At the r²SCAN+rVV10 level, alpha-La₂S₃ shows a K/G of 2.09, a compressional wave velocity of 5.03 km s⁻¹, a shear-wave speed c_s of 2.72 km s⁻¹, an average elastic wave velocity v_m of 3.03 km s⁻¹, a Debye temperature (Θ_D) of 309 K and a κ_L,min of 0.68 W/m-K. When it is measured, the Debye temperature is 317 K (α).
At the DFT-r2SCAN level, SrIn intermetallic in I4/mmm (remark: metallic, and in good metals electrons carry most of the heat) shows a K/G of 1.53, a compressional wave velocity of 3.39 km s⁻¹, a shear-wave speed c_s of 2.01 km s⁻¹, an average elastic wave velocity v_m of 2.22 km s⁻¹, a Debye temperature (Θ_D) of 206 K and a κ_L,min of 0.40 W/m-K.
At the DFT-r2SCAN level, CaAu₂AlSi (calcium gold aluminum silicide) in I-4m2 (remark: metallic, and in good metals electrons carry most of the heat) shows a K/G of 3.32, a compressional wave velocity of 3.95 km s⁻¹, a shear-wave speed c_s of 1.83 km s⁻¹, an average elastic wave velocity v_m of 2.06 km s⁻¹, a Debye temperature (Θ_D) of 228 K and a κ_L,min of 0.58 W/m-K.
At the DFT-r2SCAN level, MgIn₂F₈ (magnesium indium fluoride) in C2/m shows a K/G of 1.91, a compressional wave velocity of 5.29 km s⁻¹, a shear-wave speed c_s of 2.94 km s⁻¹, an average elastic wave velocity v_m of 3.27 km s⁻¹, a Debye temperature (Θ_D) of 421 K and a κ_L,min of 1.2 W/m-K.
According to DFT-r2SCAN, Sc₂Pd₂Ga₃Ge (scandium palladium gallium germanide) in Cm (remark: metallic, and in good metals electrons carry most of the heat) has a K/G of 2.00, a compressional wave velocity of 5.26 km s⁻¹, a shear-wave speed c_s of 2.88 km s⁻¹, an average elastic wave velocity v_m of 3.21 km s⁻¹, a Debye temperature (Θ_D) of 373 K and a κ_L,min of 0.94 W/m-K.
At the r²SCAN+rVV10 level, Ag₃TaTe₂Se₂ in Cmm2 shows a K/G of 2.27, a compressional wave velocity of 2.46 km s⁻¹, a shear-wave speed c_s of 1.29 km s⁻¹, an average elastic wave velocity v_m of 1.45 km s⁻¹, a Debye temperature (Θ_D) of 138 K and a κ_L,min of 0.29 W/m-K.
According to DFT-r2SCAN, Pt₇Ga₃ intermetallic in C2/m (remark: metallic, and in good metals electrons carry most of the heat) has a K/G of 3.80, a compressional wave velocity of 4.13 km s⁻¹, a shear-wave speed c_s of 1.82 km s⁻¹, an average elastic wave velocity v_m of 2.05 km s⁻¹, a Debye temperature (Θ_D) of 248 K and a κ_L,min of 0.71 W/m-K.
At the DFT-r2SCAN level, CsSmO2 in P63/mmc shows a K/G of 2.03, a compressional wave velocity of 4.47 km s⁻¹, a shear-wave speed c_s of 2.44 km s⁻¹, an average elastic wave velocity v_m of 2.72 km s⁻¹, a Debye temperature (Θ_D) of 300 K and a κ_L,min of 0.72 W/m-K.
According to DFT-r2SCAN, Zr₄CoBi₂ intermetallic in I4/mcm (remark: metallic, and in good metals electrons carry most of the heat) has a K/G of 1.68, a compressional wave velocity of 4.21 km s⁻¹, a shear-wave speed c_s of 2.42 km s⁻¹, an average elastic wave velocity v_m of 2.69 km s⁻¹, a Debye temperature (Θ_D) of 281 K and a κ_L,min of 0.62 W/m-K.
According to r²SCAN+U+rVV10, VO(HPO₄)·2H₂O in P2₁/c has a K/G of 1.49, a compressional wave velocity of 5.29 km s⁻¹, a shear-wave speed c_s of 3.15 km s⁻¹, an average elastic wave velocity v_m of 3.48 km s⁻¹, a Debye temperature (Θ_D) of 499 K and a κ_L,min of 1.5 W/m-K.
According to DFT-r2SCAN, NiRh₆Ir₂ intermetallic in P-1 (remark: metallic, and in good metals electrons carry most of the heat) has a K/G of 2.20, a compressional wave velocity of 5.63 km s⁻¹, a shear-wave speed c_s of 3.00 km s⁻¹, an average elastic wave velocity v_m of 3.35 km s⁻¹, a Debye temperature (Θ_D) of 418 K and a κ_L,min of 1.1 W/m-K.
At the DFT-r2SCAN level, Y₄RhSn₈ intermetallic in Pmm2 (remark: metallic, and in good metals electrons carry most of the heat) shows a K/G of 1.90, a compressional wave velocity of 4.03 km s⁻¹, a shear-wave speed c_s of 2.24 km s⁻¹, an average elastic wave velocity v_m of 2.50 km s⁻¹, a Debye temperature (Θ_D) of 253 K and a κ_L,min of 0.55 W/m-K.
According to DFT-r2SCAN, Al2SiS in I-42d has a K/G of 1.86, a compressional wave velocity of 7.49 km s⁻¹, a shear-wave speed c_s of 4.19 km s⁻¹, an average elastic wave velocity v_m of 4.66 km s⁻¹, a Debye temperature (Θ_D) of 498 K and a κ_L,min of 1.1 W/m-K.
At the DFT-r2SCAN level, Ca2Ag3Al4Sn in P-4m2 (remark: metallic, and in good metals electrons carry most of the heat) shows a K/G of 2.45, a compressional wave velocity of 4.59 km s⁻¹, a shear-wave speed c_s of 2.36 km s⁻¹, an average elastic wave velocity v_m of 2.64 km s⁻¹, a Debye temperature (Θ_D) of 283 K and a κ_L,min of 0.67 W/m-K.
At the DFT-r2SCAN level, TiMnCo₄ intermetallic in F-43m (remark: metallic, and in good metals electrons carry most of the heat) shows a K/G of 3.22, a compressional wave velocity of 5.66 km s⁻¹, a shear-wave speed c_s of 2.66 km s⁻¹, an average elastic wave velocity v_m of 2.99 km s⁻¹, a Debye temperature (Θ_D) of 386 K and a κ_L,min of 1.1 W/m-K.
According to DFT-r2SCAN, MgSc2S4 in Fd-3m has a K/G of 2.58, a compressional wave velocity of 6.57 km s⁻¹, a shear-wave speed c_s of 3.32 km s⁻¹, an average elastic wave velocity v_m of 3.72 km s⁻¹, a Debye temperature (Θ_D) of 397 K and a κ_L,min of 0.95 W/m-K.